Simulation summary

SrNi₅P₂ (space group #71), compare: mixture
functional: RPBE against the same mixture relaxed again
RPBE energy relative to the mixture of competing phases: 9 meV atom⁻¹